{"compound": "Y6GaAs2", "system": "(10-10) surface slab, roughly 14 angstroms thick, using the ordered phase's crystallographic axes, outermost yttrium atoms replaced by scandium", "method": "HSE12s", "calculated energy band gap [eV]": 0.00}
{"compound": "rhombohedral SrGeF(11-20) slab", "space_group": "R-3m, no. 166", "system": "thickness t = 8.1 Å", "method": "PBEsol", "CBM depth below vacuum [eV]": 2.92}
{"compound": "orthorhombic Mg3ZrAu2(110) slab", "space_group": "Pmc2_1, no. 26", "system": "thickness t = 12.1 Å", "method": "HSE06", "calculated energy band gap [eV]": 0.00}
{"compound": "CsCl-type cobalt monosilicide", "system": "Au_{Co}, substitution level 1/16", "method": "r2SCAN", "density of states within about 0.4 eV of the Fermi energy [states/eV per atom]": 0.480, "spin polarization ratio near the Fermi energy [%]": -57.16, "total spin moment per cell [Bohr magnetons]": 12.77, "maximum local spin moment [Bohr magnetons]": 0.998}
{"compound": "L12 PtNi3", "space_group": "Pm-3m", "method": "PBEsol+DMFT", "largest long-lived d-shell local moment in the paramagnetic state [Bohr magnetons]": 0.306, "largest instantaneous d-electron local moment [Bohr magnetons]": 1.053, "quasiparticle mass renormalization": 1.944}
{"compound": "orthorhombic Ta2Pd(100) slab", "space_group": "Fmmm, no. 69", "system": "thickness t = 12.7 Å", "method": "HSE06", "remark": "doubtful: it includes the strain energy of another functional's geometry", "surface formation energy [J m⁻²]": 2.67}
{"compound": "tetragonal AgRa2ReS5O", "space_group": "I4mm, no. 107", "method": "r2SCAN", "E_f [eV atom⁻¹]": -1.15}
{"compound": "orthorhombic TiCo6Al5", "space_group": "Cmmm, no. 65", "method": "r2SCAN", "a [angstrom]": 4.018, "lattice constant b [angstrom]": 12.06, "c [angstrom]": 5.706}